LiInTe2 [I4/mcm] was studied in GGA-PBE, where its calculated bandgap energy equals 0.45 eV. In experiments on LiInTe2 (tetragonal, I-42d), the band gap is 1.5 eV (direct). As2 Fe2 Na1 [I4/mmm] was studied in GGA-PBEsol, where its calculated bandgap energy equals 0.00 eV.